Calculated properties

When SrSiO3 (P-1) is calculated with DFT (r2SCAN), the calculated Eg^dir is 5.14 eV.

When Ga2SiS (P-4m2) is calculated with hybrid DFT (HSE06), the calculated Eg^dir is 1.09 eV and the calculated fundamental gap including spin–orbit effects is 1.03 eV.

When Ag2BeSiTe4 (I-42m, No. 121) is calculated with r2SCANh, the calculated Eg^dir is 1.02 eV, the calculated fundamental gap including spin–orbit effects is 0.72 eV, the calculated density is 5.63 g/cm^3 and the energy above the lowest-energy combination of other phases is 62 meV/atom.

We ran r2SCAN+rVV10 on Cu2GaBSe4 (I-4) and found that its calculated Eg^dir is 1.31 eV.